Computed values

When the reaction HF(g) → HF(surface, split or whole) on rearranged form of amorphous SiO2 with F, after adsorbing 0.7 HF per nm² (1.45 nm² cell) is calculated with RPBE//r2SCAN+rVV10 (remark: not checked against measurements; a rebuilt layer, which a real surface needn't reach; one patch of a glass that a learned potential made), the mean ΔE_rxn from zero up to this coverage is -0.89 eV.
When the reaction HCl(g) → HCl(surface, split or whole) on Si(110), with one H on each top Si atom, after adsorbing 2.4 HCl per nm² (1.25 nm² cell) is calculated with HSE06//r2SCAN+rVV10 (remark: r2SCAN+rVV10 missed its lab check on metals; a rebuilt layer, which a real surface needn't reach), the mean ΔE_rxn from zero up to this coverage is -0.52 eV and the incremental reaction energy, averaged from 1.6 per nm² up to this coverage is -0.59 eV.